| Formula | Case | Theory | Remark | Result |
|---|---|---|---|---|
| the gas-phase protolysis TaBr5 + CH3CH2OH → Ta(CH3CH2O)Br4 + HBr | - | ωB97X-D3(BJ) | - | ΔS of reaction at 1 bar and 298 K -6.7 J/(mol K); zero-point energy correction to the reaction enthalpy -10.1 kJ mol⁻¹ |
| abstraction MoO₂F₂(g) + SiCl₃(g) → MoO₂F(g) + SiCl₃F(g) | - | ωB97X-D3(BJ) | - | ΔS of reaction at 1 bar and 298 K 5.9 J/(mol K); zero-point energy correction to the reaction enthalpy 0.6 kJ mol⁻¹ |
| the gas-phase protolysis W((CH3)3CN)2(N(CH3)2)2 + HI → W((CH3)3CN)2(N(CH3)2)I + HN(CH3)2 | - | ωB97X-D3(BJ) | - | ΔS of reaction at 1 bar and 298 K 21.7 J/(mol K); zero-point energy correction to the reaction enthalpy 17.2 kJ mol⁻¹ |
| the gas-phase ligand exchange MoHCp(CO)3 + AlCl3 → MoCpCl(CO)3 + AlHCl2 | - | ωB97X-D3(BJ) | - | ΔS of reaction at 1 bar and 298 K 5.2 J/(mol K); zero-point energy correction to the reaction enthalpy -2.1 kJ mol⁻¹ |
| the gas-phase reaction TiF4 + NH3 → TiF3(NH2) + HF | - | PBE0-D3(BJ) | not checked against measurements | reaction entropy ΔSr (298 K, 1 bar) 21 J/(mol K) |
| gas-phase reaction Ga(iPr-amd) + H2O → Ga(OH) + HiPr-amd | iPr-amd: N,N'-diisopropylacetamidinato | PBE0-D3(BJ) | not checked against measurements | reaction entropy ΔSr (298 K, 1 bar) 19 J/(mol K) |
| the gas-phase protolysis Sc(CH3O)Cl2 + CH3OH → Sc(CH3O)2Cl + HCl | - | ωB97X-D3(BJ) | - | ΔS of reaction at 1 bar and 298 K -10.2 J/(mol K); zero-point energy correction to the reaction enthalpy -11.5 kJ mol⁻¹ |
| gas-phase ligand-exchange reaction RhCl₃ + Ga(CH₃)₃ → Rh(CH₃)Cl₂ + Ga(CH₃)₂Cl | - | ωB97X-D3(BJ) | a ground state's spin is unsure | ΔS of reaction at 1 bar and 298 K 13.7 J/(mol K); zero-point energy correction to the reaction enthalpy 3.3 kJ mol⁻¹ |
| reaction of WO₂(CH₃O)Cl with CH₃OH to form WO₂(CH₃O)₂ and HCl in the gas phase | - | ωB97X-D3(BJ) | - | ΔS of reaction at 1 bar and 298 K -20.2 J/(mol K); zero-point energy correction to the reaction enthalpy -10.6 kJ mol⁻¹ |
| gas-phase reaction SiCl(CH3)3 + Si(OH)(OSiH3)3 → Si(OH)(CH3)3 + SiCl(OSiH3)3 | second reactant: a molecular model of a lone silanol; surface modeled: silica | ωB97X-D3(BJ) | - | ΔS of reaction at 1 bar and 298 K 4.5 J/(mol K) |
| gas-phase reaction MoOF₄ + CH₃CH(CH₃)OH → MoO(CH₃CH(CH₃)O)F₃ + HF | - | ωB97X-D3(BJ) | - | ΔS of reaction at 1 bar and 298 K -27.4 J/(mol K); zero-point energy correction to the reaction enthalpy -5.9 kJ mol⁻¹ |
| gas-phase protolysis TiH(CH3)Cp2 + H2 → TiH2Cp2 + CH4 | - | ωB97X-D3(BJ) | - | ΔS of reaction at 1 bar and 298 K 13.7 J/(mol K); zero-point energy correction to the reaction enthalpy 13.3 kJ mol⁻¹ |
| gas-phase ligand-exchange reaction RhCl(CO)₂ + BBr₃ → RhBr(CO)₂ + BBr₂Cl | - | ωB97X-D3(BJ) | - | ΔS of reaction at 1 bar and 298 K 7.6 J/(mol K); zero-point energy correction to the reaction enthalpy 0.6 kJ mol⁻¹ |
| gas-phase oxidative addition of Cl₂ to Pt(CH₃)₂(CO)₂ to form Pt(CH₃)₂Cl₂(CO)₂ | - | ωB97X-D3(BJ) | - | ΔS of reaction at 1 bar and 298 K -158.3 J/(mol K); zero-point energy correction to the reaction enthalpy 6.6 kJ mol⁻¹ |
| the gas-phase oxidative addition Cu(acac) + Si2H6 → Cu(SiH3)2(acac) | acac: acetylacetonate | ωB97X-D3(BJ) | the bond is only partly broken in the product | ΔS of reaction at 1 bar and 298 K -155.6 J/(mol K); zero-point energy correction to the reaction enthalpy 6.4 kJ mol⁻¹ |
| gas-phase oxidative addition of CH₃OH to RuH₂(PF₃)₃ to form RuH₃(CH₃O)(PF₃)₃ | - | ωB97X-D3(BJ) | a species has a lower, rearranged form; a species is a high-lying quintet, not what would really form | ΔS of reaction at 1 bar and 298 K -96.4 J/(mol K); zero-point energy correction to the reaction enthalpy -22.2 kJ mol⁻¹ |
| abstraction SiCl(CH₃)₃(g) + CH₃(g) → SiCl(CH₂)(CH₃)₂(g) + CH₄(g) | - | ωB97X-D3(BJ) | - | ΔS of reaction at 1 bar and 298 K 8.7 J/(mol K); zero-point energy correction to the reaction enthalpy 3.9 kJ mol⁻¹ |
| the gas-phase ligand exchange CuCl + Ga(CH3)3 → Cu(CH3) + Ga(CH3)2Cl | - | ωB97X-D3(BJ) | - | ΔS of reaction at 1 bar and 298 K 1.8 J/(mol K); zero-point energy correction to the reaction enthalpy 0.7 kJ mol⁻¹ |
| gas-phase ligand-exchange reaction SiH₂I₂ + AlI₃ → SiHI₃ + AlHI₂ | - | ωB97X-D3(BJ) | - | ΔS of reaction at 1 bar and 298 K 3.7 J/(mol K); zero-point energy correction to the reaction enthalpy -3.8 kJ mol⁻¹ |
| gas-phase ligand exchange Ta((CH3)3CN)(N(CH3)2)3 + AlH(CH3)2 → TaH((CH3)3CN)(N(CH3)2)2 + Al(N(CH3)2)(CH3)2 | - | ωB97X-D3(BJ) | - | ΔS of reaction at 1 bar and 298 K 14.6 J/(mol K); zero-point energy correction to the reaction enthalpy 3.3 kJ mol⁻¹ |
| gas-phase protolysis Al(N(CH₃)₂)3 + N₂H₄ → Al(N(CH₃)₂)2(NH₂NH) + HN(CH₃)₂ | - | ωB97X-D3(BJ) | - | ΔS of reaction at 1 bar and 298 K 22.0 J/(mol K); zero-point energy correction to the reaction enthalpy -1.4 kJ mol⁻¹ |
| the gas-phase silylation MoOF4 + SiH2Cl2 → MoO(SiHCl2)F3 + HF | - | ωB97X-D3(BJ) | - | ΔS of reaction at 1 bar and 298 K -3.8 J/(mol K); zero-point energy correction to the reaction enthalpy -2.3 kJ mol⁻¹ |
| gas-phase abstraction Pt(MeCp)(CH3)3 + OH → Pt(cyclo[C(CH2)CHCHCHCH])(CH3)3 + H2O | - | ωB97X-D3(BJ) | - | ΔS of reaction at 1 bar and 298 K 6.9 J/(mol K) |
| the gas-phase protolysis Ni(CH3O)Cl + CH3OH → Ni(CH3O)2 + HCl | - | ωB97X-D3(BJ) | - | ΔS of reaction at 1 bar and 298 K -22.5 J/(mol K); zero-point energy correction to the reaction enthalpy -11.0 kJ mol⁻¹ |